Computed values

Calculations on La₂RuOs₃ (R3̄m) with r²SCAN yield a maximum local moment m_max of 0.38 Bohr magnetons, a magnetization of 0.09 T, a magnitude of the spin polarisation P at the Fermi energy of 6 % and an energy by which FM order is favored over the best competing order of 4.9 meV per magnetic atom.
With r²SCAN, we obtain for Dy₃ThV₄O₁₂ (P2₁/m) (remark: 4f moments left out; the magnetic order is undecided) a maximum local moment m_max of 1.73 Bohr magnetons, a magnetization of 0.21 T, a magnitude of the spin polarisation P at the Fermi energy of 34 % and an energy by which FM order is favored over the best competing order of -10 meV per magnetic atom.
With r2SCAN+U, we obtain for CuMoO₄ (P4₂/m) a maximum local moment m_max of 0.68 Bohr magnetons, a magnetization of 0.00 T and an energy by which FM order is favored over the best competing order of -7 meV per magnetic atom.
With r²SCAN, we obtain for U3Au3Sn4 (I-43d) a maximum local moment m_max of 2.52 Bohr magnetons, a magnetization of 0.00 T, a magnitude of the spin polarisation P at the Fermi energy of 0.00 % and an energy by which FM order is favored over the best competing order of -51 meV per magnetic atom.
With r²SCAN, we obtain for MnTi₂N₃ (Cm) (remark: the magnetic order is undecided) a maximum local moment m_max of 3.37 Bohr magnetons, a magnetization of 0.00 T and a magnitude of the spin polarisation P at the Fermi energy of 0.00 %.
With r2SCAN+U, we obtain for La₃NiAlO₇ (P6₃) (remark: the magnetic order is undecided) a maximum local moment m_max of 1.64 Bohr magnetons, a magnetization of 0.14 T and an energy by which FM order is favored over the best competing order of 0.0 meV per magnetic atom.
Calculations on Ti₂MnCo₃ (R3̄m) with r²SCAN yield a maximum local moment m_max of 2.80 Bohr magnetons, a magnetization of 0.71 T, a magnitude of the spin polarisation P at the Fermi energy of 14 % and an energy by which FM order is favored over the best competing order of 84 meV per magnetic atom.
Calculations on Li₃₁MnO₈SCl₁₅ (Cm) with r²SCAN yield a maximum local moment m_max of 3.82 Bohr magnetons, a magnetization of 0.00 T and an energy by which FM order is favored over the best competing order of -1 meV per magnetic atom.
Calculations on Hf₃Ti₂Si₃ (P6₃/mcm) with r²SCAN (remark: the magnetic order is undecided) yield a maximum local moment m_max of 0.20 Bohr magnetons, a magnetization of 0.00 T, a magnitude of the spin polarisation P at the Fermi energy of 0.00 % and an energy by which FM order is favored over the best competing order of -1 meV per magnetic atom.
Calculations on MgIn₃₀TcSe₄₀S₈ (P1) with r2SCAN+rVV10 (remark: the magnetic order is undecided) yield a maximum local moment m_max of 1.97 Bohr magnetons, a magnetization of 0.02 T and an energy by which FM order is favored over the best competing order of 0.0 meV per magnetic atom.
With r2SCAN+U, we obtain for Sr₇CrTa₄V₄O₂₄ (Cmm2) a maximum local moment m_max of 3.00 Bohr magnetons, a magnetization of 0.00 T and an energy by which FM order is favored over the best competing order of -25 meV per magnetic atom.
With r²SCAN, we obtain for Al7Ta16NbO48 (Fmmm) a maximum local moment m_max of 0.48 Bohr magnetons and a magnetization of 0.06 T.
Calculations on CaZr₆C₂ (P3̄m1) with r²SCAN (remark: the magnetic order is undecided) yield a maximum local moment m_max of 0.15 Bohr magnetons, a magnetization of 0.00 T, a magnitude of the spin polarisation P at the Fermi energy of 0.00 % and an energy by which FM order is favored over the best competing order of -1 meV per magnetic atom.
Calculations on Ag₅Fe₄Ga₃Se₁₂ (I4̄) with r²SCAN yield a maximum local moment m_max of 3.58 Bohr magnetons, a magnetization of 0.00 T, a magnitude of the spin polarisation P at the Fermi energy of 99 % and an energy by which FM order is favored over the best competing order of -93 meV per magnetic atom.
Calculations on MnTi2O6 (Pnnm) with r²SCAN yield a maximum local moment m_max of 2.50 Bohr magnetons, a magnetization of 0.00 T and an energy by which FM order is favored over the best competing order of -5 meV per magnetic atom.
Calculations on Li₂Ni₄O₅ (P3̄m1) with r2SCAN+U+rVV10 (remark: the magnetic order is undecided) yield a maximum local moment m_max of 1.68 Bohr magnetons and an energy by which FM order is favored over the best competing order of -81 meV per magnetic atom.
With r2SCAN+U+rVV10, we obtain for Mn23V2O50 (R-3) (remark: the magnetic order is undecided) a maximum local moment m_max of 3.96 Bohr magnetons, a magnetization of 0.90 T and an energy by which FM order is favored over the best competing order of 0.0 meV per magnetic atom.
Calculations on Sr₆Rh (Pnma) with r2SCAN+D3 (remark: the magnetic order is undecided) yield a maximum local moment m_max of 0.05 Bohr magnetons, a magnetization of 0.02 T and a magnitude of the spin polarisation P at the Fermi energy of 1 %.
Calculations on CeRu2P2 (I4/mmm) with r²SCAN (remark: the magnetic order is undecided) yield a maximum local moment m_max of 0.71 Bohr magnetons, a magnetization of 0.09 T, a magnitude of the spin polarisation P at the Fermi energy of 30 % and an energy by which FM order is favored over the best competing order of 2 meV per magnetic atom.
Calculations on FePd (C2/m) with r²SCAN yield a maximum local moment m_max of 3.23 Bohr magnetons, a magnetization of 1.44 T, a magnitude of the spin polarisation P at the Fermi energy of 65 % and an energy by which FM order is favored over the best competing order of 21 meV per magnetic atom. Experimentally, FePd (CuAuI type, P4/mmm) has an ordered moment of 2.85 μB (for Fe). Experimentally, FePd (L1_0, P4/mmm) has a saturation magnetisation of 1.38 T.
Calculations on BiFeO₄ (Pnc2) with r2SCAN+U yield a maximum local moment m_max of 3.97 Bohr magnetons, a magnetization of 0.00 T and an energy by which FM order is favored over the best competing order of -76 meV per magnetic atom.
Calculations on VNi₄Pt₆Au₃ (P4/mmm) with r²SCAN (remark: the magnetic order is undecided) yield a maximum local moment m_max of 1.02 Bohr magnetons, a magnetization of 0.28 T, a magnitude of the spin polarisation P at the Fermi energy of 42 % and an energy by which FM order is favored over the best competing order of 1 meV per magnetic atom.
Calculations on V8O15 (C2/m) with r²SCAN yield a maximum local moment m_max of 1.21 Bohr magnetons, a magnetization of 0.46 T, a magnitude of the spin polarisation P at the Fermi energy of 100 % and an energy by which FM order is favored over the best competing order of 9 meV per magnetic atom.
With r²SCAN, we obtain for Zr₇VNi₈As₈ (Pm) a maximum local moment m_max of 1.99 Bohr magnetons, a magnetization of 0.00 T, a magnitude of the spin polarisation P at the Fermi energy of 0.00 % and an energy by which FM order is favored over the best competing order of -30 meV per magnetic atom.
With r²SCAN, we obtain for ZrVZn₄ (F4̄3m) a maximum local moment m_max of 2.53 Bohr magnetons, a magnetization of 0.36 T, a magnitude of the spin polarisation P at the Fermi energy of 33 % and an energy by which FM order is favored over the best competing order of 27 meV per magnetic atom.
With r2SCANh, we obtain for NiAl₃V₄O₁₆ (P1̄) (remark: the magnetic order is undecided) a maximum local moment m_max of 0.91 Bohr magnetons, a magnetization of 0.00 T and an energy by which FM order is favored over the best competing order of 0.0 meV per magnetic atom.
Calculations on K₂V(PO₄)₂ (C2/m) with r2SCAN+U (remark: the magnetic order is undecided) yield a maximum local moment m_max of 0.84 Bohr magnetons, a magnetization of 0.06 T and an energy by which FM order is favored over the best competing order of 0.0 meV per magnetic atom.
With r2SCAN+U+rVV10, we obtain for Cr₃Ge₂O₇Cl₃ (R3m) a maximum local moment m_max of 2.35 Bohr magnetons, a magnetization of 0.00 T and an energy by which FM order is favored over the best competing order of -25 meV per magnetic atom.
Calculations on Fe7MoP8Se8 (P1) with r²SCAN (remark: the magnetic order is undecided) yield a maximum local moment m_max of 0.92 Bohr magnetons, a magnetization of 0.06 T and an energy by which FM order is favored over the best competing order of 0.0 meV per magnetic atom.
Calculations on MgFe₅O₉ (P2₁/c) with r2SCAN+U yield a maximum local moment m_max of 3.89 Bohr magnetons, a magnetization of 0.00 T and an energy by which FM order is favored over the best competing order of -201 meV per magnetic atom.
Calculations on CsSc₁₈C₉ (P3̄1m) with r²SCAN (remark: the magnetic order is undecided) yield a maximum local moment m_max of 0.05 Bohr magnetons, a magnetization of 0.00 T and a magnitude of the spin polarisation P at the Fermi energy of 0.00 %.
With PBE0, we obtain for Ni₆V₂O₉ (P3̄1c) a maximum local moment m_max of 1.68 Bohr magnetons, a magnetization of 0.00 T and an energy by which FM order is favored over the best competing order of -40 meV per magnetic atom.